Simulation summary

Calculations on rhombohedral CsLiTlSb [No. 160] with r2SCAN+rVV10 shifted to the HSE06 gap yield a refractive index extrapolated to infinite wavelength of 3.18, a high-frequency dielectric constant of 10.1, an optical constant n at 589 nm of 3.71, an optical anisotropy Δn in the long-wavelength limit of 0.242, a Δn at 589 nm of 1.086 and a threshold energy for direct absorption of 1 per micrometer of 1.20 eV.